Simulation summary

* CsCuSe (space group Cmcm, No. 63), neutral Cs self-interstitial, 36 atoms per supercell: DFT (LDA) (remark: doubtful) net magnetic moment of the simulation cell (spin only) 0.000 μB, maximum local spin moment 0.000 μB
* KO2Cl (space group Cmcm, No. 63), substitutional Se impurity at the Cl site, sublattice concentration 1/8: DFT-PBEsol net magnetic moment of the simulation cell (spin only) 1 μB
* nickel orthosilicate (space group Fd-3m, No. 227), substitutional Cd impurity at the Ni site, sublattice concentration 1/8: r²SCAN-L net magnetic moment of the simulation cell (spin only) 14 μB, maximum local spin moment 1.621 μB
* TiSn2O6 (space group P4_2/mnm, No. 136), substitutional Cl impurity at the O site (site 2 of 2), sublattice concentration 1/24: DFT-PBEsol (remark: doubtful: the moment doesn't fit the electron count, so bands are partly filled on this k-mesh) net magnetic moment of the simulation cell (spin only) 0.785 μB, maximum local spin moment 0.173 μB
* CsK2Br3 (space group P-3m1, No. 164), neutral Br vacancy (next to 3 Cs and 3 K), 24 atoms per supercell: DFT-r2SCAN net magnetic moment of the simulation cell (spin only) 1 μB, maximum local spin moment 0.029 μB
* VP2O7 (space group P1), neutral V-on-P antisite, 40-atom cell: DFT (LDA) net magnetic moment of the simulation cell (spin only) 4 μB, maximum local spin moment 1.081 μB
* YH6Cu3O6Cl3 (space group P-3m1, No. 164), substitutional S impurity at the Cl site (14-fold site), sublattice concentration 1/6: DFT-r2SCAN (remark: not the ground state; doubtful: the cells may be in different spin or electronic states, so their differences needn't come from the stated change) net magnetic moment of the simulation cell (spin only) 5 μB
* Ba2UCu2S5 (space group C2/m, No. 12), neutral S vacancy (site 3 of 3), 30 atoms per supercell: DFT-PBEsol net magnetic moment of the simulation cell (spin only) 6 μB, maximum local spin moment 1.776 μB
* LaBiAl2O6 (space group R3, No. 146), substitutional Pb impurity at the Bi site, sublattice concentration 1/4: r²SCAN+rVV10 net magnetic moment of the simulation cell (spin only) 1 μB, maximum local spin moment 0.180 μB
* 2H beta-gallium selenide, substitutional Nb impurity at the Se site, sublattice concentration 1/16: r²SCAN+D3(BJ) net magnetic moment of the simulation cell (spin only) 1 μB, maximum local spin moment 0.813 μB
* Ag2Ga2STe3 (space group C2), Sb substituting for Te (site 1 of 2), 1 in 12: DFT (LDA) net magnetic moment of the simulation cell (spin only) 0.903 μB, maximum local spin moment 0.442 μB
* Mg2TaN3 (space group C2/m), Mo substituting for Ta, 1 in 6: DFT-PBEsol (remark: doubtful) net magnetic moment of the simulation cell (spin only) 0.427 μB
* InAl3PAs3 (space group Pmm2, No. 25), substitutional Mg impurity at the In site, sublattice concentration 1/4: DFT-PBEsol (remark: doubtful) net magnetic moment of the simulation cell (spin only) 0.231 μB, maximum local spin moment 0.061 μB
* Mg2AgAlTe4 (space group I-42m), Ti substituting for Al, 1 in 5: DFT-r2SCAN net magnetic moment of the simulation cell (spin only) 1 μB, maximum local spin moment 0.976 μB
* Mg8PSe7 (space group Cm, No. 8), distant dopant pair: r²SCAN+D3(BJ) net magnetic moment of the simulation cell (spin only) 2 μB, maximum local spin moment 0.329 μB
* BaSr2CaTe4 (space group P2/m, No. 10), substitutional Sb impurity at the Te site (next to 1 Ba, 2 Ca and 3 Sr), sublattice concentration 1/16: DFT-PBEsol (remark: doubtful: the moment doesn't fit the electron count, so bands are partly filled on this k-mesh) net magnetic moment of the simulation cell (spin only) 0.664 μB, maximum local spin moment 0.294 μB
* In7GaPAs7 (space group P1, No. 1), neutral In vacancy (site 3 of 7), 32 atoms per supercell: DFT-PBEsol (remark: doubtful) net magnetic moment of the simulation cell (spin only) 0.401 μB, maximum local spin moment 0.086 μB
* Hf4ZrS10 (space group P-3m1, No. 164), substitutional Ta impurity at the Hf site (site 2 of 2), sublattice concentration 1/12: mBEEF (remark: doubtful: the moment doesn't fit the electron count, so bands are partly filled on this k-mesh) net magnetic moment of the simulation cell (spin only) 0.873 μB, maximum local spin moment 0.421 μB
* TiBi2FeO6 (space group R3), neutral O vacancy (4-fold site), 30-atom cell: DFT-r2SCAN net magnetic moment of the simulation cell (spin only) 12 μB, maximum local spin moment 3.489 μB
* ScAlO3 perovskite (space group Pnma), Ti substituting for Sc, 1 in 8: BEEF-vdW net magnetic moment of the simulation cell (spin only) 0.999 μB, maximum local spin moment 0.878 μB
* Sr2CuCrO3S (space group P4/nmm, No. 129), substitutional Ni impurity at the Cu site, 25% Ni-doped: DFT-PBEsol net magnetic moment of the simulation cell (spin only) 11 μB, maximum local spin moment 2.248 μB
* GaAl5As5Sb (space group P3m1), neutral As-on-Al antisite (site 1 of 5), 48-atom cell: r²SCAN+D3(BJ) net magnetic moment of the simulation cell (spin only) 0.000 μB, maximum local spin moment 0.000 μB
* InGa4BAs6 (space group P-4m2, No. 115), neutral As vacancy (next to 2 B and 2 Ga), 24 atoms per supercell: HISS net magnetic moment of the simulation cell (spin only) 1 μB, maximum local spin moment 0.225 μB
* rock-salt YN (space group Fm-3m), Cd substituting for Y, 1 in 16: DFT-r2SCAN (remark: doubtful: the moment doesn't fit the electron count, so bands are partly filled on this k-mesh) net magnetic moment of the simulation cell (spin only) 0.777 μB, maximum local spin moment 0.090 μB